Computed values

crystal; space group; case; method; result; experiment
anatase-type ZrO2; I41/amd; -; r2SCAN; "shear sound speed (polycrystalline) 2.896 km/s; elastic Debye temperature θD 401.5 K"; ZrO2 (phase not stated): transverse speed of sound 3660 m/s (ceramic, sample density 5.70 g/cm3)
Mg3Al2N4; #15; -2.25% biaxial strain in the (010) plane, other dimensions held; PBEsol; "strain-induced change in total energy 9.582 meV atom⁻¹; ⟨σ∥⟩ (tension positive) -6.468 GPa"; -